{"formula": "polar orthorhombic (Pca21) Hf0.5Zr0.5O2 with La on 6.25% of the cation sites and compensating vacancies on 1.56% of the O sites", "case": "(001) film at +1% biaxial strain, one quasi-random Hf15Zr15La2O63 cell", "xc": "r2SCAN+rVV10", "density [g/cc]": 7.986, "effective infrared-active mode frequency [cm^-1]": 286}